- monoclinic Be₂Li₃NaTe₃S (Cm): r²SCAN (remark: doubtful: the cell and its end members may not have kept one structure) energy of mixing ΔE$_{mix}$ (reference states: NaLi$_3$Be$_2$S$_4$ and NaLi$_3$Be$_2$Te$_4$, both in space group Cm) 12.64 meV/atom
- Be$_2$Li$_3$NaS$_2$Te$_2$ (Cm, No. 8): r2SCAN+rVV10 (remark: doubtful: the cell and its end members may not have kept one structure) energy of mixing ΔE$_{mix}$ (reference states: NaLi$_3$Be$_2$S$_4$ and NaLi$_3$Be$_2$Te$_4$, both in space group Cm) 22.41 meV/atom